First-principles data

According to PBEsol + Boltzmann transport, C54 TiSi2(001) with one surface Si vacancy per cell (157 Å² surface cell, with a the shortest axis and c the longest) (remark: the same calculation in r2SCAN missed its lab check on pure metals; the bare face reconstructs in this cell; includes a change of the whole surface's reconstruction) has a diffuse scattering fraction 1 - p (0 for specular scattering) of 0.450, a surface-scattering contribution to the resistivity–thickness product per surface, thick-film limit, averaged over current directions of 7.42 μΩ cm nm, a one surface's contribution to (ρ − ρ_0)d in a thick film with current along [100] of 7.81 μΩ cm nm, a one surface's contribution to (ρ − ρ_0)d in a thick film with current along [010] of 7.03 μΩ cm nm, a non-specular (diffuse) scattering cross section per defect of 32.1 Å² and a surface-defect resistivity increase times thickness, referred to the clean surface, per 1 nm⁻² of defects of 5.29 μΩ cm nm.